Task: estimate the r²SCAN result for RhCs3F6 [C2/m, #12].
Answer: volume 21.3 Å³/atom